DFT results

hydroxylated (010) surface of β-Ga2O3 with OH densities of 5.8 nm⁻² (terminal) and 5.8 nm⁻² (bridging), surface O atom (bonded to Ga, and to Mo of the adsorbate; 1.7 Å below the adsorbate-free surface's top heavy atom) beside intact adsorbed MoF6, adsorbed at a surface density of 0.73 × 10¹⁴ per cm²
functional: r2SCAN on r2SCAN+rVV10 geometries
remark: at best metastable, as a reacted form is lower; a bond of the surface opens; less sure, as electrons probably drifted into a level that the hole pulls down
Q_Bader of O (final state, incl. core-hole charge): -0.69 e

3R-MoS2 in R3m, Mn_Mo center
functional: hybrid DFT (HSE06)
remark: this method missed its lab check on levels
ZPL of the conduction-band-to-defect transition (initial charge state 0): 0.73 eV
lattice reorganization energy λ (e⁻ capture, initial q = 0): 0.11 eV
average phonon energy for electron capture in charge state 0: 25 meV
lower bound on the HR factor for electron capture at charge 0: 4.5
classical electron capture barrier for charge state 0: 0.83 eV
PL peak position for radiative electron capture by the 0 charge state: 0.61 eV

an extra Bi atom in amorphous Ta40W35Si25, relaxed from the largest voids, mean over sites
functional: DFT (r2SCAN)
remark: this method missed its lab check; a learned potential made the glass; other atoms move most in some hops; the glass settled further at some sites; some hops don't start from their lowest state; single hops understate the barrier to diffusion
minimum single-hop barrier: 1.52 eV
E_sol(TS) of the lowest-barrier hop, ref. bulk Bi: 4.92 eV

SiH2I2* → SiHI2* + H* step on Co/Si-terminated CoSi(100) carrying 1.3 preadsorbed N,N'-diisopropylacetamidinate (iPr-amd) ligands per nm², 1.56 nm² cell, iPr-amd: N,N'-diisopropylacetamidinate
functional: harmonic transition-state theory on optB88-vdW//rev-vdW-DF2
remark: the same calculation in rev-vdW-DF2 missed its lab check on clean surfaces' barriers
200 °C forward rate constant, log10(k/s⁻¹): 11.3
300 °C forward rate constant, log10(k/s⁻¹): 11.6
400 °C forward rate constant, log10(k/s⁻¹): 11.9
log₁₀ of the reaction probability per gas-surface collision at 300 °C, without blocking by the layer: 0.0

wurtzite GaN with Sr on 8.33% of the cation sites and Hf on 8.33% of the cation sites, stress-free, one quasi-random Ga40Sr4Hf4N48 cell
functional: r2SCAN+rVV10
remark: not checked against measurements
cell parameter a: 3.277 Å
cell parameter c: 5.257 Å

Ge, Ga_Ge–O_i complex, at the experimental lattice parameters, q = -1, point group C1, nearly Cs
functional: hybrid DFT (HSE06)
mean bond length d_O–Ge from the defect O to its 2 nearest Ge atoms (64-atom host supercell, 1×1×1 k-mesh): 1.772 Å

amorphous In-Ga oxide (In:Ga = 1:2), O atom (bonded to 3 Ga; 3.45 Å from the defect) at an O vacancy (charge 0; the missing O was bonded to 3 Ga; nearest metals Ga at 1.5 Å, In at 2.2 Å, Ga at 2.8 Å, Ga at 2.9 Å and Ga at 3.4 Å)
functional: LAK on r2SCAN geometries
remark: such values missed their lab check; a learned potential made the glass
¹⁷O quadrupole coupling constant (C_Q): 5.07 MHz

a-Ga-Zn-O (cation ratio Ga:Zn = 2:1), Ga atom (with a share of the trapped electrons; neighbours O at 1.86, 1.95 and 2.01 Å; nearest metal Zn at 2.42 Å; 1.7 Å from the defect) at an O vacancy with one H 2.3 Å away (charge -1; as H on metal; the missing O was bonded to 2 Ga and 1 Zn; the metals nearest to the vacant site are Zn at 1.2 Å, Ga at 1.7 Å, Ga at 2.5 Å, Ga at 3.0 Å and Ga at 3.1 Å)
functional: DFT (r2SCAN)
remark: a learned potential made the glass; metals trap two of the electrons
Δn_s in the atomic sphere relative to the same atom without the defect: 0.14

h-BN in P63/mmc, Si on B's site, at the measured lattice, charge 0, spin 1/2, about C3v symmetry, nucleus: N with 2 B at 1.43 Å and 1 Si at 1.69 Å, 1.69 Å from the atom with the most spin, mean of 3 alike
functional: PBEsol on HSE06 geometries
¹⁴N isotropic hyperfine coupling constant: 18.4 MHz
¹⁴N anisotropic hyperfine constant b (A∥ = a + 2b): 3.26 MHz
¹⁴N quadrupole coupling constant e²qQ/h: -1.26 MHz
Voronoi atomic spin population ρ: 0.064 electrons

amorphous Si3N4 surface bearing 4.3 fluorine atoms and 4.3 NH groups per square nanometer, etch step (*N)2(*NH)SiF + H2O(g) → (*N)(*NH)SiF(OH) + *NH (H2O breaking the Si-N back bond (to *N)), Si center, neighbors before reaction F (1.59 Å), N (1.69 Å), N (1.80 Å) and N (1.84 Å), scission of the 1.84 Å bond, 1.16 nm² cell
functional: HSE06-D3(BJ)//r2SCAN+rVV10
remark: not checked against measurements; one patch of a glass that a learned potential made; one site of one small amorphous model; the surface is metastable, as it has a lower form
energy change on adsorption of the intact reactant (negative if bound): -0.61 eV

bare InP(110), O atom (bonded to P of the surface; accepting an H bond from O) of reacted H2O2 (split into O (on P) and H2O (on In)), coverage 0.68 per nm²
functional: r2SCAN ΔSCF on r2SCAN+rVV10 geometries
remark: not checked against measurements; other products may be lower
O 1s core-level shift (CLS) referenced to the O with H and O as bonded neighbors in isolated gas-phase H2O2: -6.17 eV
initial-state effect on the oxygen 1s binding-energy shift with respect to O bound to H and O in gas-phase H2O2: -2.17 eV
ΔE_FS(O 1s) relative to O bonded to H and O in gas-phase H2O2: -4.00 eV

ZrN in Fm-3m, vacancy-mediated migration of germanium, at a N lattice site with a paired N vacancy, rich limits bounded by the pure elements or by spontaneously forming vacancies, no competing compounds included
functional: DFT (r2SCAN)
remark: this method missed its lab check; diffusion in real samples may be far faster
E_a for diffusion, equilibrium c_v, Zr-rich: 3.25 eV
E_a for diffusion, equilibrium c_v, N-rich: 5.46 eV

solid Fe(C17H31Si)2 (C17H31Si has SMILES CC(C)[Si]([C-]1C=CC(C)(C)C=C1)(C(C)C)C(C)C), molecular crystal, space group P-1, 2 formula units per primitive cell
functional: PBE0-D4//rev-vdW-DF2
remark: the same calculation in rev-vdW-DF2 missed its lab check on differences between like compounds
static sublimation energy without vibrational contributions: 136.0 kJ/mol
ΔH_sub(298 K) estimated as ΔE_static − 2RT: 131.1 kJ/mol
change in D4 dispersion energy on sublimation (static, gas minus crystal): 167.7 kJ/mol

CoSi2 in Fm-3m, added Ga atom, having taken the site of one Co, which it pushed off
functional: RPBE
remark: not checked against measurements; probably only metastable against splitting into two defects
formation energy relative to the most stable Ga site in the extreme Co-rich limit, where a native defect has zero formation energy: 1.26 eV
formation energy relative to the most stable Ga site in the extreme Si-rich limit, where a native defect has zero formation energy: 1.01 eV
formation energy relative to the most stable Ga site, at the midpoint of the chemical potential range: 1.04 eV

monoclinic ZrO2, Au_Zr center, net spin moment: 0 μB for charge -1, 1 μB for charge -2
functional: DFT (r2SCAN)
ΔQ (-1/-2): 2.07 amu^½ Å
max. atomic displacement, -1/-2: 0.16 Å

(001)-oriented monoclinic HfO2 between (001)-oriented Ti3AlC electrodes, O atom (bonded to 1 Si at 1.63 Å, 1 Hf at 2.04 Å and 1 Ti at 2.07 Å; bonded to the added Si; 2.0 Å into the monoclinic HfO2(001) from the electrode's outer plane) at Si on Hf's site (2.9 Å into the monoclinic HfO2(001) from the electrode's outer plane) in a stack
functional: DFT (r2SCAN)
remark: one small model of the interface; the stack's own moments are left out
ground-state QTAIM charge of O: -1.57 e
on-site electron population difference, core-hole state minus ground state, in bands within ~1 eV of E_F: -0.01